Compound & Case & Theory & Result \\
\hline
gaseous W(NtBu)2(OEt)2 & - & PBE0-D3(BJ) & d_W-N (central atom-ligand bond) 1.748 Å; d_W-O (central atom-ligand bond) 1.887 Å; intrinsic atomic orbital charge on the central W 1.64 e; net atomic charge of the central tungsten atom by Bader partitioning 2.70 e \\
gaseous W(NtBu)⁻ & quartet, anion of: (tert-butylimido)tungsten & ωB97X-D3(BJ) & W-N internuclear distance 1.762 Å \\
gaseous W(NtBu)2⁻ & doublet, anion of: bis(tert-butylimido)tungsten & ωB97X-D3(BJ) & W–N distance (center to ligand) 1.774 Å; N–W–N angle 124 deg \\
gaseous W(NMe2)6 & - & PBE0-D3(BJ) & d_W-N (central atom-ligand bond) 2.021 Å; intrinsic atomic orbital charge on the central W 1.62 e; net atomic charge of the central tungsten atom by Bader partitioning 2.74 e \\